formula, symmetry, case, method, remark, result
trigonal ZrTiVN3, P-3m1, "substitutional sulfur impurity at the nitrogen site (S(N)) (next to 6 Zr), 16.7% S doping", WC, -, mean density of states in a window of roughly ±0.4 eV centred on EF 0.650 states/eV per atom
tetragonal scandium(III) nitride (ScN), I4/mmm, -1% biaxial strain in the (001) plane, PBEsol, -, mean density of states in a window of roughly ±0.4 eV centred on EF 0.040 states/eV per atom
trigonal Ti3Ir3GeSi2, P3, "neutral missing silicon atom (v(Si)) (next to 6 Ir and 3 Ti), supercell of 27 atoms", PBEsol, -, mean density of states in a window of roughly ±0.4 eV centred on EF 0.583 states/eV per atom
C15 Be2Cu, -, "substitutional palladium impurity at the copper site (Pd(Cu)), 25% Pd doping", BLYP, -, mean density of states in a window of roughly ±0.4 eV centred on EF 0.187 states/eV per atom
tetragonal TiAl2, I4_1/amd, "neutral antisite titanium on the aluminum sublattice (Ti(Al)) (next to 8 Al and 4 Ti), supercell of 24 atoms", PBE, -, mean density of states in a window of roughly ±0.4 eV centred on EF 0.587 states/eV per atom
Zr3C2N, P-31m, "S substituting for C (site 1 of 3), 1 in 12", r²SCAN, -, mean density of states in a window of roughly ±0.4 eV centred on EF 0.314 states/eV per atom
rhombohedral Ni4AuCuSn2, R-3m, -, LDA, -, mean density of states in a window of roughly ±0.4 eV centred on EF 0.563 states/eV per atom
trigonal TaMoS2Se2, P3m1, -, PBE+D3(BJ), doubtful, mean density of states in a window of roughly ±0.4 eV centred on EF 0.356 states/eV per atom
Ti3C2Ge MAX phase, -, -, rSCAN, -, mean density of states in a window of roughly ±0.4 eV centred on EF 0.306 states/eV per atom
Nb3CN2, P-6m2, "neutral C vacancy, 24-atom cell", r²SCAN, -, mean density of states in a window of roughly ±0.4 eV centred on EF 0.298 states/eV per atom
Si3C2Ge, I-4m2, -, PBE, -, mean density of states in a window of roughly ±0.4 eV centred on EF 0.204 states/eV per atom
hexagonal tricopper germanide (Cu3Ge), P-6m2, "substitutional arsenic impurity at the germanium site (As(Ge)), on 1 of 9 sublattice sites", PBEsol, -, mean density of states in a window of roughly ±0.4 eV centred on EF 0.331 states/eV per atom
trigonal ZrTi2C3, P-3m1, "neutral missing carbon atom (v(C)) (next to 6 Ti), supercell of 24 atoms", r²SCAN+SOC, -, mean density of states in a window of roughly ±0.4 eV centred on EF 0.228 states/eV per atom
orthorhombic TaVO4, Cmmm, "neutral missing oxygen atom (Va(O)) (next to 2 Ta and 1 V), supercell of 24 atoms", PBEsol, -, mean density of states in a window of roughly ±0.4 eV centred on EF 0.574 states/eV per atom; spin polarization around the Fermi energy 79.52 %; net magnetic moment of the simulation cell (spin only) 7.998 μ_B; maximum local spin moment 1.348 μ_B
PdAu2Ag2Sb, P-4m2, -, PBEsol, -, mean density of states in a window of roughly ±0.4 eV centred on EF 0.406 states/eV per atom
tetragonal Ta2W2Mo, I4mm, "substitutional niobium impurity at the tantalum site (Nb(Ta)) (next to 4 Mo, 5 Ta and 5 W), doped with 25% niobium and biaxially strained by +3% in the (001) plane", PBE, -, mean density of states in a window of roughly ±0.4 eV centred on EF 0.596 states/eV per atom
cubic NaCu2, Fd-3m, -, r²SCAN, -, mean density of states in a window of roughly ±0.4 eV centred on EF 0.274 states/eV per atom
TaCrMoC3, P3m1, under +1% of biaxial strain in the (0001) plane, PBE, -, mean density of states in a window of roughly ±0.4 eV centred on EF 0.507 states/eV per atom; spin polarization around the Fermi energy 9.46 %; maximum local spin moment 1.603 μ_B
tetragonal Si5CGe4, I-4m2, "substitutional gallium impurity at the silicon site (Ga(Si)) (site 3 of 3), 10% Ga doping", PBEsol, doubtful, mean density of states in a window of roughly ±0.4 eV centred on EF 0.157 states/eV per atom
orthorhombic Ti2CuAl, Cmmm, "substitutional zirconium impurity at the titanium site (Zr(Ti)), 25% Zr doping", PBE, -, mean density of states in a window of roughly ±0.4 eV centred on EF 0.915 states/eV per atom
TiWAl4, Fdd2, -, PBEsol+SOC, -, mean density of states in a window of roughly ±0.4 eV centred on EF 0.598 states/eV per atom
trigonal PtCuAl3, P3m1, +2% biaxial strain in the (0001) plane, r²SCAN, -, mean density of states in a window of roughly ±0.4 eV centred on EF 0.210 states/eV per atom
NbWMo2Se8, P-6m2, "neutral W-on-Se antisite (site 4 of 4), 36-atom cell", rev-vdW-DF2, -, mean density of states in a window of roughly ±0.4 eV centred on EF 0.364 states/eV per atom
rhombohedral HfTi3N4, R-3m, "substitutional zirconium impurity at the titanium site (Zr(Ti)) (site 2 of 2), on 1 of 12 sublattice sites", PBE, -, mean density of states in a window of roughly ±0.4 eV centred on EF 0.381 states/eV per atom